Computed values

[r2SCAN molecular dynamics] non-crystalline InGaZnO4 with OH, rearranged, then with 3.4 bromine per nm² replacing OH, recoil ejection of Zn from the surface, Zn kicked along the outward surface normal with 13.34 eV, bonded by 3 Zn-O and 1 Zn-Br bonds, 1.80 Å beneath the topmost atom, 1.16 nm² supercell, T = 0 K, single trajectory (remark: a learned potential made the glass): local magnetic moment in the atomic spheres of the Zn at 8.54 fs = 0.00 Bohr magnetons, local magnetic moment in the atomic spheres of the Zn at 17.52 fs = 0.00 Bohr magnetons, local magnetic moment in the atomic spheres of the Zn at 26.52 fs = 0.00 Bohr magnetons, local magnetic moment in the atomic spheres of the Zn at 37.02 fs = 0.00 Bohr magnetons, local magnetic moment in the atomic spheres of the Zn at 47.52 fs = 0.00 Bohr magnetons, local magnetic moment in the atomic spheres of the Zn at 59.52 fs = 0.00 Bohr magnetons